| Compound | Case | Functional | Remark | Isotropic hyperfine coupling constant of ¹⁷⁷Hf [MHz] | ¹⁷⁷Hf anisotropic hyperfine parameter b (A∥ = a + 2b) [MHz] |
|---|---|---|---|---|---|
| monoclinic HfO₂ | Y_Hf–Liᵢ center, charge -1, spin 1/2, about C1 symmetry, nucleus: Hf with 7 O at 2.05 to 2.23 Å, 3.31 Å from the atom with the most spin | HSE06 | hardly checked against measurements for such a metal; this charge is never the stable one; the orbital term is left out, and may be large; the isotropic part lacks core polarization | 16.7 | -0.85 |